Computed values

SevenNet-0 (machine-learned potential) predicts that CoNiGe2Si2 (space group R-3m) (remark: without LO-TO splitting) has an ω_max(Γ) of 326 cm^-1.

r²SCAN gives Ge3Si (space group P-4m2) (+3% uniaxial strain along [001]) a mean lateral strain ε_lat of -0.737 %.

TPSS gives orthorhombic RuB2 (+0.5% biaxial strain in the (010) plane) a N(E) within ~0.2 eV of EF of 0.212 states/eV per atom.

r2SCAN+SOC predicts that 2H-VSe2 (space group P63/mmc) has a maximum atom-resolved spin moment of 1.127 μB and a maximum absolute m_orb over all atomic sites of 0.008 μB.